{"compound": "PtSnMoS6", "space_group": "P312", "system": "free-standing 2D crystal, 3 monolayers", "method": "HSE06", "calculated bandgap energy [eV]": 0.3}